First-principles data

KNaAsH [P3m1, No. 156] by MACE-MPA-0 (machine-learned potential) => lowest optical phonon frequency at Γ (imaginary shown as negative) 60.52 1/cm
rubidium gold chloride Rb₂AuCl [Cmcm, No. 63], ε_[010] = +2.4%, uniaxial by TM => strain-induced change in total energy 1.501 meV/atom, uniaxial stress (tension positive) 0.576 GPa
intermetallic Li₃In [Fm3̄m, No. 225], pressure: 3 GPa by HSE06 => cell volume per atom 16.6 Å3/atom
magnesium indium selenide MgIn₂Se₄ [I422, No. 97] by r2SCAN => ρ 5.110 g/cm3, ⟨dNN⟩ 2.685 Å, lattice constant a 7.458 Å, c 6.658 Å, avg. NN distance at the Mg site (8 neighbors) 3.182 Å
Sr₄PbTeSe₄ [I4/m, No. 87] by PBEsol => theoretical Eg 1.71 eV
La₂Ni₂AsSb [Amm2, No. 38] by HSE06 => cell volume per atom 22.0 Å3/atom
PbHg₂MgTeS₃ [P1, No. 1] by PBEsol => mean clamped-ion dielectric constant 8.592, static refractive index n(0) averaged over directions 2.931
InAlPAs [P3m1], at 3 GPa by GFN1-xTB (tight binding) => cell volume per atom 22.8 Å3/atom